crystal & symmetry & functional & result \\
\hline
Hf1 O6 Sn2 & P21/c & r²SCAN+rVV10 & formation energy from the elements -2.6 eV/atom \\
InVO4 & P3121 & a fit to the RPA's screening (on r²SCAN's bands) & screening parameter 1.26 Å⁻¹ \\